We ran LAK ΔSCF on r²SCAN geometries on low-density amorphous InGaZnO4 (5.53 g/cm³) (quenched sample no. 6, free of defects) (remark: such values missed their lab check; a learned potential made the glass) and found that its change in the average core-level separation Eb(O 1s) − Eb(In 3d) compared with the In2O3 crystal is 0.25 eV, its avg. O 1s − Ga 2p BE separation shift (sample minus β-Ga2O3 crystal) is -0.14 eV and its change in the average core-level separation Eb(O 1s) − Eb(Zn 2p) compared with the ZnO crystal is -0.09 eV.
We ran r²SCAN ΔSCF on amorphous InGaZnO_x (In/Ga/Zn molar ratio 1/2/1) (quenched sample no. 3, free of defects) (remark: such values missed their lab check; a learned potential made the glass) and found that its change in the average core-level separation Eb(O 1s) − Eb(In 3d) compared with the In2O3 crystal is 0.20 eV, its avg. O 1s − Ga 2p BE separation shift (sample minus β-Ga2O3 crystal) is -0.27 eV and its change in the average core-level separation Eb(O 1s) − Eb(Zn 2p) compared with the ZnO crystal is -0.18 eV.